First-principles data

Q: What does MS2 give for PdNi7Ge7Si (Pm) (+1.6% biaxial strain in the (001) plane)?
A: The DOS within ~0.4 eV of EF is 0.320 states/eV per atom.

Q: What does PW91 give for orthorhombic tin (Sn) (Immm)?
A: The DOS within ~0.4 eV of EF is 0.560 states/eV per atom.

Q: What does DFT (PBEsol) give for cubic ZnFe2Se4 (Fd-3m) (ferromagnetic configuration) (remark: doubtful: the average over energy may be far from the value at the Fermi level itself, and can even change the other way)?
A: The DOS within ~0.4 eV of EF is 0.919 states/eV per atom and the spin polarization near the Fermi level is -69.65 %.

Q: What does GFN1-xTB (tight binding) give for orthorhombic W3VS8 (Pmm2) (+3.6% shear, axes [001] and [100])?
A: The DOS within ~0.4 eV of EF is 0.385 states/eV per atom, the energy difference ΔE with respect to the unstrained lattice is 4.424 meV atom⁻¹ and the shear stress is 2.370 GPa.

Task: estimate the DFT (PBE) result for cubic MgTi2O4.
Answer: DOS within ~0.4 eV of EF 0.584 states/eV per atom

Task: estimate the DFT (PBE) result for hexagonal Ta2NbN3 (P-62m).
Answer: DOS within ~0.4 eV of EF 0.106 states/eV per atom

Q: What does PBE+rVV10L give for orthorhombic RuNbO4 (Cmmm)?
A: The DOS within ~0.4 eV of EF is 0.626 states/eV per atom and the largest local spin magnetic moment μ_spin is 0.429 Bohr magnetons.

Q: What does DFT (PBEsol) give for orthorhombic iron digermanide (FeGe2) (Fmmm) ((110) biaxial strain, ε = +2%) (remark: doubtful: the run may have ended in a false, metastable or unconverged electronic or spin state)?
A: The DOS within ~0.4 eV of EF is 0.507 states/eV per atom and the largest local spin magnetic moment μ_spin is 1.315 Bohr magnetons.
Experimentally, unstrained FeGe2 (I4/mcm) has an ordered moment of 1 μB (for Fe, 4.2 K, approximate).

Task: estimate the RPBE result for orthorhombic WVO4 (Pmma) (ferromagnetic configuration).
Answer: DOS within ~0.4 eV of EF 0.488 states/eV per atom, spin polarization near the Fermi level 31.48 % and largest local spin magnetic moment μ_spin 1.380 Bohr magnetons

Q: What does DFT (PBEsol) give for hexagonal MgCo6Si6 (P6/mmm)?
A: The DOS within ~0.4 eV of EF is 0.470 states/eV per atom.

Task: estimate the SCAN result for MgCd2Mn3Te6 (P4/mmm).
Answer: DOS within ~0.4 eV of EF 0.196 states/eV per atom, spin polarization near the Fermi level 54.07 % and largest local spin magnetic moment μ_spin 4.474 Bohr magnetons

Task: estimate the DFT (LDA) result for monoclinic Al3B5As8 (Pm).
Answer: DOS within ~0.4 eV of EF 0.237 states/eV per atom

Task: estimate the DFT (r2SCAN) result for orthorhombic Hf3Ti5Si8 (Pmm2) (at a pressure of 10 GPa).
Answer: DOS within ~0.4 eV of EF 0.466 states/eV per atom

Q: What does DFT (PBEsol) give for tetragonal Ca2Zr2Ni3O8 (I4/mmm) (same cell size and shape as Sr2Zr2Ni3O8)?
A: The DOS within ~0.4 eV of EF is 0.456 states/eV per atom.

Q: What does rev-vdW-DF2 give for trigonal Ta3Nb3C2As4 (P-3m1)?
A: The DOS within ~0.4 eV of EF is 0.702 states/eV per atom.

Task: estimate the DFT (PBEsol) result for W3Mo2Si10 (Fmmm).
Answer: DOS within ~0.4 eV of EF 0.122 states/eV per atom

Task: estimate the DFT (LDA) result for AuCu3O8 (Amm2) (at 4 GPa).
Answer: DOS within ~0.4 eV of EF 0.657 states/eV per atom

Q: What does AM05 give for orthorhombic BiVAs2Br2 (Pmm2)?
A: The DOS within ~0.4 eV of EF is 0.512 states/eV per atom and the largest local spin magnetic moment μ_spin is 1.973 Bohr magnetons.

Q: What does DFT (PBEsol) give for orthorhombic NbMoV2O8 (Pmmm) ((001) biaxial strain, ε = +1.6%)?
A: The DOS within ~0.4 eV of EF is 0.557 states/eV per atom, the spin polarization near the Fermi level is 58.77 % and the largest local spin magnetic moment μ_spin is 1.554 Bohr magnetons.

Task: estimate the WC result for monoclinic ZrNb2N3 (C2/m).
Answer: DOS within ~0.4 eV of EF 0.415 states/eV per atom

Task: estimate the DFT (LDA) result for hexagonal Mo3ReS8 (P-6m2).
Answer: DOS within ~0.4 eV of EF 0.254 states/eV per atom

Q: What does DFT (PBE) give for monoclinic CdMn5Te6 (C2/m)?
A: The DOS within ~0.4 eV of EF is 0.676 states/eV per atom, the spin polarization near the Fermi level is -7.26 % and the largest local spin magnetic moment μ_spin is 3.746 Bohr magnetons.

Task: estimate the r2SCAN+SOC result for YBiSc8Ga2N12 (C2/m).
Answer: DOS within ~0.4 eV of EF 0.110 states/eV per atom

Task: estimate the r2SCAN+SOC result for orthorhombic Hf3Nb5N8 (Pmm2).
Answer: DOS within ~0.4 eV of EF 0.288 states/eV per atom